Simulation summary

Q: What does r2SCAN+rVV10 with PBEsol's Born charges and ε∞ give for anatase TiO2 with 1 La for Ti and 1 interstitial Li in 8 formula units (lowest arrangement found, stress-free, space group P1, the ideal anatase cell's axes a ≤ b, single domain at 0 K and fixed strain) (remark: this method missed its lab check; the cell is polar, so this may be a frozen ferroelectric's response)?
A: The lowest principal static dielectric constant is 22.0, the intermediate principal static relative permittivity is 32.0 and the static relative permittivity εr (maximum principal value) is 50.5.

Task: estimate the ωB97M-V//ωB97X-D3(BJ) result for gaseous BI2 (name: boron diiodide) (remark: not checked against measurements).
Answer: VIE 7.79 eV, vertical electron affinity 1.07 eV, EA_ad 1.96 eV and vertical detachment energy of the anion 2.75 eV

Q: What does r2SCAN+rVV10 give for a surface Ti atom (bonded to 3 O, and to O and C of the adsorbate; 0.7 Å above the adsorbate-free surface's top heavy atom) beside intact adsorbed benzaldehyde on O-terminated TiN(111) (1 ML of O on the sites of the next N layer, with H on one third of the O atoms) (1.08 nm⁻² coverage) (remark: an idealized termination; a bond of the surface opens)?
A: The shortest Ti–O bond is 1.85 Å, the longest Ti–O bond length is 2.08 Å, the length of the Ti-O bond to the adsorbed species is 1.87 Å and the length of the Ti-C bond to the adsorbed species is 2.06 Å.

Q: What does HISS + one-dimensional multiphonon theory with HSE06 coupling give for In-site Hf neighboring an O monovacancy in InGaZnO4 (IGZO) (P2/m, No. 10) (ordered-cation model, In site coordinated by 6 O at 2.19 Å on average and O site by 3 In and 1 Zn at 2.12 Å on average, total magnetization 1 μB (q = +2) and 0 μB (q = +1), q = +2 in a metastable geometry) (remark: one charge is never the lowest (negative U); the pair isn't bound at some charges; one vibration describes it poorly; near or past the s-wave limit, so it only shows fast capture; such values missed their lab check badly, and real capture can be far faster)?
A: The direct non-radiative multiphonon capture cross-section for electrons at 300 K, defect initially in charge state +2 is 1.1e-11 cm².